{"compound": "wurtzite AlN with Zn on 25% of the cation sites and Sn on 25% of the cation sites", "system": "stress-free, one quasi-random Al24Zn12Sn12N48 cell, lowest unconstrained path found for polarization reversal in 48 formula units", "method": "DFT (r2SCAN)", "remark": "not checked against measurements", "barrier height for polarization switching [meV per formula unit]": 86.4}
{"compound": "12.5 cat% Y-doped polar orthorhombic HfO2 (Pca21) with charge-compensating vacancies on 3.12% of the oxygen sites and dopants sequentially filling neighboring cation layers perpendicular to the c axis", "system": "stress-free, Hf28Y4O62 cell, uniform polarization reversal through the tetragonal structure", "method": "HSE06 on r2SCAN+rVV10 geometries", "remark": "not checked against measurements; a more distorted form of the stress-free polar phase is lower", "barrier height for polarization switching [meV per formula unit]": 32.1}